bare Al(111), band of the Al-Cl stretch of Cl bonded to Al and Mo (mixed with the antisymmetric Mo-Cl stretch of Cl bonded to Al and Mo; Al-Mo stretch of Mo bonded to four Al and four Cl; 3 modes per cell) at the reacting site before the step MoCl4* → MoCl3* + Cl* (earlier: MoCl5 dissociates at its bond to Cl), 1.1 nm² cell by rev-vdW-DF2 (remark: such values missed their lab check in r2SCAN+rVV10) → intensity-weighted centroid of the harmonic frequencies 315 1/cm
polar orthorhombic (Pca21) ZrO2 with Ca on 6.25% of the cation sites and Ta on 12.5% of the cation sites, fully relaxed (zero stress), one Zr26Ta4Ca2O64 SQS realization, single ferroelectric domain, Voigt axes 1 ∥ long lattice vector and 3 ∥ P counted from fluorite by DFT (r2SCAN) (remark: not checked against measurements) → piezoelectric coefficient d33 -1.6 pm/V, piezoelectric coefficient d31 -5.3 pm/V, piezoelectric coefficient d32 -2.8 pm/V, piezoelectric coefficient d15 -2.9 pm/V, piezoelectric coefficient d24 13.6 pm/V, clamped-film piezoelectric coefficient d33,f along c -3.86 pm/V